Simulation summary

UGe₃ [Pm3̄m, #221], (111)-oriented surface, t_film = 4.8 Å by DFT-HSE06 → density of states within about 0.2 eV of the Fermi energy 0.830 states/eV per atom
Ga₂Se₅ [C2/m, #12], sheet, 2 layers thick by r2SCAN+D3(BJ) → E_vac − E_VBM 5.5 eV